TASK run on an O vacancy near the interface of amorphous HfO2 on amorphous In2O3, 6.5 Å into the amorphous In2O3 from interface 2, at a site bonded to 4 In (remark: one site in one model; one charge is only metastable; the glass itself may hold the carrier; not converged with the cell's size; a lower structure may be missing; the same calculation in HSE06 missed its lab check) finished: trap energy ET − EV for the +2/+1 transition, with respect to the a-In₂O₃ valence band = 2.55 eV